Simulation summary

crystal, system, functional, remark, result
hydroxyl-covered anatase TiO₂(001) with a terminal OH density of 4.7 × 10¹⁴ cm⁻², "Ti atom (in C2H8NOTi; bonded to O and N, and to 2 O of the surface) of the adsorbed product of the step (O)2Ti(NMe2)2* + H2O → (O)2Ti(NMe2)(OH)* + HNMe2 (earlier: Ti(NMe2)4 binds at O-H and loses NMe2 as HNMe2, then the grafted group loses NMe2 as HNMe2 to another O-H), coverage 0.78 per nm²", r²SCAN on r²SCAN+rVV10 geometries, "the real surface's full reconstruction is left out; one NMe2 had taken a further hydrogen beforehand, which the equation doesn't show; the product may have lower forms; less sure, as electrons probably drifted into a level that the hole pulls down", "Bader charge on Ti in the core-hole state, including the charge of the hole 2.00 e; Bader electrons gained by the adsorbate upon core-hole creation (overestimates the charge transfer) 0.74"
TiN(001)/m-HfO₂(010)/TiN(001) stack with 7.5 extra O atoms per nm², Ti atom (bonded to 4 O at 1.75 to 2.37 Å and 3 N at 2.13 to 2.39 Å; bonded to the added N; 0.9 Å outside the electrode's outer plane) at interstitial N (in the electrode's outer plane) in a stack, r2SCAN, one small model of the interface; includes a wider rearrangement of the stack, ground-state net Bader charge on the titanium atom 2.15 e
bare TiN(100) surface, "surface Ti atom (bonded to 5 N, and to C of the adsorbate; 0.1 Å above the adsorbate-free surface's top heavy atom) beside the adsorbed product of the step GaEt3 → GaEt2* + Et*, coverage 0.86 per nm²", r²SCAN on r²SCAN+rVV10 geometries, the product may have lower forms, "net Bader charge of the titanium atom in the ground state 1.92 e; Bader charge on Ti in the core-hole state, including the charge of the hole 1.54 e"